First-principles data

Calculations on C on B's site next to a vacancy of N in h-BN (P63/mmc) (at the measured lattice, charge -1, spin 1/2, about C1 symmetry, nucleus: B with 3 N at 1.42 to 1.47 Å, 2.42 Å from the atom with the most spin) with r2SCAN on HSE06 geometries (remark: this charge is never the stable one; in a test radical the isotropic part was over 25% off the all-electron value) yield an isotropic component of the boron-11 hyperfine interaction of 1.48 MHz and a ¹¹B anisotropic hyperfine constant b (A∥ = a + 2b) of 1.61 MHz.